rVV10 run on CoSi2N2S2 (C2/m, monoclinic), pressurized to 2 GPa (remark: without LO-TO splitting) finished: highest zone-center phonon = 904 cm⁻¹
PBEsol run on iridium monosilicide (P4/nmm, tetragonal) (remark: without LO-TO splitting) finished: highest zone-center phonon = 390 cm⁻¹
r2SCAN run on CsTlSnF6 (P312, trigonal) (remark: without LO-TO splitting) finished: highest zone-center phonon = 552 cm⁻¹
PBEsol run on Mg2CdHg4S7 (R3m), +1.5% biaxial strain in the (0001) plane, other dimensions held (remark: without LO-TO splitting) finished: highest zone-center phonon = 358 cm⁻¹
PET-OMAD-S (machine-learned potential) run on Al3NPAs (P3m1, trigonal) (remark: without LO-TO splitting) finished: highest zone-center phonon = 673 cm⁻¹
HSE06 run on Nb2Ge (P-62m, hexagonal) (remark: without LO-TO splitting) finished: highest zone-center phonon = 299 cm⁻¹
r2SCAN+D3(BJ)-ATM run on thortveitite (scandium disilicate), -3% biaxial strain parallel to (100) (remark: without LO-TO splitting) finished: highest zone-center phonon = 1160 cm⁻¹
PET-MAD-S 1.6 (machine-learned potential) run on Al4Se3S2 (C2/m, monoclinic) (remark: without LO-TO splitting) finished: highest zone-center phonon = 372 cm⁻¹
r2SCAN run on BiSbO3 (Pna21, orthorhombic), +3% strain applied along the [100] axis (remark: without LO-TO splitting) finished: highest zone-center phonon = 669 cm⁻¹
PBEsol run on Rh4Sn3Pb5 (P-43m, cubic), +2.4% strain applied along the [110] axis (remark: without LO-TO splitting) finished: highest zone-center phonon = 159 cm⁻¹
PBEsol run on AgCu (R-3m, rhombohedral) (remark: without LO-TO splitting) finished: highest zone-center phonon = 217 cm⁻¹
PET-MAD-S 1.6 (machine-learned potential) run on zinc silicon nitride (I-42d, tetragonal), +3% biaxial strain parallel to (110) (remark: without LO-TO splitting) finished: highest zone-center phonon = 842 cm⁻¹
EAM (force field) run on Pt5Au (P4/mmm, tetragonal), +2.4% biaxial strain parallel to (001) (remark: without LO-TO splitting) finished: highest zone-center phonon = 145 cm⁻¹
PET-OMAD-S (machine-learned potential) run on MgPb3SnTe5 (R3m) (remark: without LO-TO splitting) finished: highest zone-center phonon = 202 cm⁻¹
PET-OMat-S (machine-learned potential) run on rutile ruthenium(IV) oxide (remark: without LO-TO splitting) finished: highest zone-center phonon = 670 cm⁻¹; vs experiment: highest zone-centre phonon 716 cm⁻¹ (rutile, single crystal, B2g, highest of Raman-active modes only, Raman scattering)
HSE06 run on Cr2Mn3Al (P4/mmm, tetragonal), pressurized to 5 GPa (remark: without LO-TO splitting) finished: highest zone-center phonon = 450 cm⁻¹
PBEsol run on Nb3Mo2Ru (P4/mmm, tetragonal) (remark: without LO-TO splitting) finished: highest zone-center phonon = 257 cm⁻¹
LDA run on CsZnI3 (Cmc21) (remark: without LO-TO splitting) finished: highest zone-center phonon = 205 cm⁻¹
PBEsol run on ordered BaTe0.25Se0.75 (R-3m, rhombohedral) (remark: without LO-TO splitting) finished: highest zone-center phonon = 156 cm⁻¹
MACE-MPA-0 (machine-learned potential) run on Y2Ga (I4/mmm, tetragonal) (remark: without LO-TO splitting) finished: highest zone-center phonon = 156 cm⁻¹
r2SCAN run on SrYAgSe3 (Cmcm, orthorhombic) (remark: without LO-TO splitting) finished: highest zone-center phonon = 191 cm⁻¹
r2SCAN run on CsAsN2 (Fd-3m, cubic) (remark: doubtful: two programs disagree under PBEsol; without LO-TO splitting) finished: highest zone-center phonon = 1107 cm⁻¹
r2SCAN run on YHf2B6 (P6/mmm, hexagonal) (remark: without LO-TO splitting) finished: highest zone-center phonon = 816 cm⁻¹
HSE06 run on Cs2CuAuO4 (Amm2, orthorhombic) (remark: without LO-TO splitting) finished: highest zone-center phonon = 660 cm⁻¹